First-principles data

Task: estimate the HSE06 on r2SCAN+rVV10 geometries result for an unsupported (100) nanosheet comprising 6 cationic layers of antipolar Pbca-HfO2 (indices w.r.t. 10.0×5.2×5.0 Å cell, O swapped for 2 F on both sides, 2× per side per 26 Å²) (remark: not checked against measurements; the bare film is only metastable).
Answer: reaction energy relative to the bare film per O replaced by 2 F, consuming HF and releasing H2O (negative if favorable) -2.391 eV and change in ionization potential relative to the bare film (from the bulk VBM, averaged over both surfaces) -0.06 eV